PaIn2MnO6 (space group R3, rhombohedral) by r²SCAN+U → volume 13.5 Å³ per atom
Ag2BaSbSe4 (space group I222, orthorhombic) by hybrid DFT (HSE06) → calculated E_g^dir 0.20 eV
In5Th3 (space group Cmcm, orthorhombic) by DFT (r2SCAN) → reflectance at 450 nm 58 %, reflectance at 550 nm 59 %, reflectance at 633 nm 58 %, reflectance at 650 nm 58 %
La2BaTe4 (space group Cmcm, orthorhombic) by r²SCAN+rVV10 → electron effective mass for density of states calculations 0.64 mₑ, effective DOS N_c (T = 300 K) 1.3e+19 cm⁻³, E_CB2 − E_CB1 0.03 eV, hole effective mass 1.0 mₑ, m_h* (DOS) 1.5 mₑ, N_v at 300 K 4.6e+19 cm⁻³
MnHg2F8 (space group C2/m, monoclinic) by r²SCAN+U → electron effective mass for density of states calculations 4.4 mₑ, effective DOS N_c (T = 300 K) 2.3e+20 cm⁻³, energy separation to the next conduction band of the same spin 0.01 eV, energy separation to the opposite-spin conduction band minimum 0.36 eV, hole effective mass 2.6 mₑ, m_h* (DOS) 10 mₑ
MoErB3 (space group P2_1/m, monoclinic) by DFT (r2SCAN) → ε_1 at 633 nm 3.3, Im(ε) at 633 nm 18
OsLu2B6 (space group Pbam, orthorhombic) by DFT (r2SCAN) → elastic modulus c11 529 GPa, elastic modulus c12 77.7 GPa, elastic modulus c13 98.6 GPa, elastic modulus c22 530 GPa, elastic modulus c23 92.0 GPa, elastic modulus c33 465 GPa
Fr3IF2 (space group Immm, orthorhombic) by hybrid DFT (HSE06) → calculated E_g^dir 4.74 eV, calculated band gap with SOC 4.36 eV, calculated direct band gap with SOC 4.36 eV
In2PbI6 (space group R3, rhombohedral) by r²SCAN+rVV10 → average Bader volume of Pb 29.4 Å^3, average Bader volume of In 25.6 Å^3, average Bader volume of I 47.5 Å^3
C10H4Br4N2 (space group Cc, monoclinic) by r²SCAN+SOC → VB spin splitting 12 meV, conduction-band spin splitting Δ_c 0.00 meV
In2AgBa5 (space group I4/mcm, tetragonal) by DFT (r2SCAN) → In 5p electron count per atom (filled states) 3.2, band center ε_5p − E_F of occupied In states -0.92 eV
Cd3NaRb4F12 (space group Im-3m, cubic) by DFT (r2SCAN) → electronic density of states at the Fermi level N(E_F) 0.31 per eV per atom
C3H14N2O11S2U (space group P2/c, monoclinic) by r²SCAN+rVV10 → energy spacing of the two uppermost valence bands 0.00 eV
PdIr2Cr (space group R-3m, rhombohedral) by DFT (r2SCAN) → reflectance at 450 nm 66 %, reflectance at 550 nm 68 %, reflectance at 633 nm 71 %, reflectance at 650 nm 71 %
Zr2CaSrO6 (space group Cmmm, orthorhombic) by DFT (r2SCAN) → average Bader volume of Sr 16.4 Å^3, average Bader volume of Ca 13.1 Å^3, average Bader volume of Zr 9.8 Å^3, average Bader volume of O 14.5 Å^3
CaV2(P2O7)2 (space group P-1) by r²SCAN+U → pressure derivative of the band gap -14.7 meV/GPa, calculated hydrostatic deformation potential of the gap (dE_g/dlnV) 1.07 eV, calculated slope of the minimum direct gap vs. ln(V/V_0) 1.23 eV, normalized volume derivative of the magnetic moment, (V/M)(dM/dV) 0.07, modulus of hydrostatic compression 72.9 GPa
TmNi2SbO6 (space group R3) by hybrid DFT (HSE06) (remark: 4f levels left out) → calculated E_g^dir 4.31 eV, calculated band gap with SOC 4.19 eV
Mn2La2BaO7 (space group I4/mmm, tetragonal) by r²SCAN+U → volume 13.4 Å³ per atom
Al2CuPt9 (space group P4/mmm, tetragonal) by DFT (r2SCAN) → average Bader volume of Pt 17.3 Å^3, average Bader volume of Cu 10.1 Å^3, average Bader volume of Al 5.0 Å^3
Al3AgCa4 (space group Pmm2, orthorhombic) by DFT (r2SCAN) → hyperbolic spectral bandwidth Δ(ħω) 0.00 eV, absorptive part ε_2 of the interband dielectric function averaged from 800 to 2500 nm 30
Mn4MoV3 (space group Pmmm, orthorhombic) by DFT (r2SCAN) → abs. cross section per particle volume (small sphere in water, 400–700 nm) 9.2 μm²/μm³, abs. cross section per particle volume (small sphere in water, 700–1350 nm) 5.7 μm²/μm³
PdNb4 (space group C2/m, monoclinic) by DFT (r2SCAN) → bare plasma frequency ω_pl 4.59 eV, RMS Fermi velocity 3.98 ×10⁵ m/s, product of electrical resistivity ρ and carrier mean free path λ 10.2 ×10⁻¹⁶ Ω m², smallest intraband plasma frequency 4.07 eV, largest principal plasma frequency 4.93 eV, resistivity–mean free path product along the best axis 9.10 ×10⁻¹⁶ Ω m²
Pt5Cr3 (space group Cmmm, orthorhombic) by DFT (r2SCAN) → product of resistivity and electron mean free path along the least favourable axis 10.4 ×10⁻¹⁶ Ω m², current spin polarization -1 %
Ag3HS2 (space group R-3m, rhombohedral) by DFT (r2SCAN) → m_e* 0.41 mₑ